Computed values

When Ru2Sb3As [Pm] is calculated with DFT-r2SCAN, the elastic stiffness constant C46 is 0.2 GPa.